Calculated properties

With rev-vdW-DF2, we obtain for the band of the torsion of OH bonded to Hf (one mode per cell) at the reacting site before the step O-H* + O-Hf(OH)3* → (O)2Hf(OH)2* + H2O (earlier: HfCl4 binds at O-H and loses Cl as HCl, then H2O replaces the grafted group's Cl with OH, releasing HCl (three times)) on amorphous SiO2 with 4.1 OH per nm² (1.5 nm² cell) (remark: not checked against measurements; one small patch, and a learned potential made the glass; less sure, as it couples to atoms that were held) an IR band intensity per simulation cell (electric field along the surface normal) of 0.9 km/mol. With DFT (PBEsol), we obtain for the band of the antisymmetric N-C stretch of CH3 bonded to N (mixed with the rock of CH3 bonded to N; one mode per cell) at the reacting site after the step SiMe3(NMe2) → SiMe3* + NMe2* on bare (0001)-oriented β-Si3N4 surface (supercell cross-section 1.5 nm²) (remark: not checked against measurements; the product may have lower forms; rough, from few k-points) a per-cell infrared absorption intensity summed over x and y in the surface plane of 110 km/mol. With DFT (PBEsol), we obtain for the band of the antisymmetric C-H stretch of CH2 bonded to C and N (2 modes per cell) at the reacting site before the step O-SiH2(NEt2)* + H2O → O-SiH2(OH)* + HNEt2 (earlier: SiH2(NEt2)2 binds at O-H and loses NEt2 as HNEt2) on amorphous InGaZnO4 with 6.9 OH per nm² (1.2 nm² cell) (remark: not checked against measurements; one small patch, and a learned potential made the glass; rough, from few k-points) a per-cell infrared absorption intensity summed over x and y in the surface plane of 18 km/mol.